{"compound": "InGaZnO4 with an amorphous structure", "system": "O atom (bonded to 2 In and 2 Ga; 2.45 Å from the defect) at interstitial H (charge -1; as H on metal; nearest metals In at 1.8 Å, In at 1.8 Å, Ga at 2.7 Å, Ga at 3.1 Å and In at 3.2 Å)", "method": "r2SCAN meta-GGA", "remark": "such values missed their lab check; a learned potential made the glass; usually not the lowest form at this charge", "oxygen-17 quadrupolar coupling C_Q [MHz]": 1.88, "quadrupolar asymmetry": 0.77}